formula	case	functional	remark	result
Pt (111) on top of MgGeN₂ (100)	-	r²SCAN+rVV10	-	minimum distance across the interface d_min 2.10 Å; interfacial dipole 1.32 eV
P-6m2 WN(0001) on R-3c GaF3(0001)	-	r²SCAN+rVV10	-	minimum distance across the interface d_min 2.11 Å; interfacial dipole -1.57 eV
GeF₂ (011) with a CdTe (110) overlayer	-	r²SCAN+rVV10 with HSE06 band edges	-	valence band offset of CdTe with respect to GeF₂ 2.16 eV; conduction band offset of CdTe with respect to GeF₂ -1.69 eV
Rh2P on β-Ga2O3(001)	-	DFT-r2SCAN	-	specific interface energy γi 1.92 J/m²
P-3m1 ZrTe2(0001) on P42/nmc HfO2(101)	-	r²SCAN+rVV10 with HSE06 band edges	this method failed a lab check: a barrier's change between two metals on one substrate	n-type SBH 3.16 eV; p-type SBH 3.14 eV
BaSn₀.₂₅Ge₀.₇₅O₃–La₀.₅Y₀.₅ScO₃ heterointerface on a (001) La₀.₅Y₀.₅ScO₃ substrate	-	a dielectric-dependent hybrid + spin-orbit coupling	-	valence band offset of BaSn₀.₂₅Ge₀.₇₅O₃ with respect to La₀.₅Y₀.₅ScO₃ 0.027 eV; calculated band gap of BaSn₀.₂₅Ge₀.₇₅O₃ 1.583 eV; calculated band gap of La₀.₅Y₀.₅ScO₃ 6.313 eV
VRh₃ in contact with InGaP₂ (001)	-	DFT-r2SCAN	-	specific interface energy γi -0.09 J/m²
SrF₂ (111) with an As₂Te₃ (001) overlayer	-	r²SCAN+rVV10 with HSE06 band edges	-	valence band offset of As₂Te₃ with respect to SrF₂ 4.68 eV; conduction band offset of As₂Te₃ with respect to SrF₂ -3.72 eV
Al_Si substitutional impurity at the Y₃Si₅(0001)∥Si(111) interface	at a coverage of 1.3 × 10¹⁴ atoms cm⁻²	DFT-r2SCAN	an idealized interface; this method failed its lab check	ΔE (substituting for Si in bulk Y₃Si₅, relative to the main interface site) -0.04 eV
P213 PtAl(110) on F-43m YPtSb(110)	-	r²SCAN+rVV10	this method failed a lab check: work of separation	work of separation W_sep 2.67 J/m²
SrSn (010) on top of Na₂S (111)	-	r²SCAN+rVV10	this method failed a lab check: work of separation	work of separation W_sep 0.38 J/m²
P63/mmc Ti2AlC(0001) on R-3m HgIn(10-14)	-	r²SCAN+rVV10	-	work of separation W_sep 3.08 J/m²; minimum distance across the interface d_min 2.84 Å; contact potential difference 0.59 eV
TiSi₂ (021) [Cmcm] on top of HfSi (110)	-	r²SCAN+rVV10	-	work of separation W_sep 2.70 J/m²; minimum distance across the interface d_min 2.30 Å; contact potential difference 0.84 eV
cubic CdS (110) with a MgV₂O₆ (001) overlayer	-	r²SCAN+rVV10 with HSE06 band edges	-	valence band offset of MgV₂O₆ with respect to CdS -1.23 eV; conduction band offset of MgV₂O₆ with respect to CdS 0.64 eV
β-Al₀.₇₅Ga₁.₂₅O₃–β-Al₁.₅Ga₀.₅O₃ heterointerface on a (001) β-Al₀.₇₅Ga₁.₂₅O₃ substrate	-	a dielectric-dependent hybrid + spin-orbit coupling	-	conduction band offset of β-Al₁.₅Ga₀.₅O₃ with respect to β-Al₀.₇₅Ga₁.₂₅O₃ 0.669 eV; calculated band gap of β-Al₀.₇₅Ga₁.₂₅O₃ 5.937 eV; calculated band gap of β-Al₁.₅Ga₀.₅O₃ 6.831 eV
P63/mmc Mg(10-11) on P2/c MgWO4(110)	-	r²SCAN+rVV10	this method failed a lab check: work of separation	work of separation W_sep 1.66 J/m²